Crystal, Symmetry, Theory, Calculated largest E_g near the Fermi energy [eV], Calculated energy gap between occupied and unoccupied states [eV]
HfZrSSe3, #164, TASK, 1.062, 1.062